Formula; Case; Functional; Remark; Product-state length of the new O-In bond [Å]
(01-12)-oriented InF3 surface; ligand transfer F* + Hhfac → hfac* + HF, which hands hfac to a top In atom (originally bonded to 6 F), 1.17 nm² surface cell; r2SCAN+rVV10; the product has a lower form; 2.11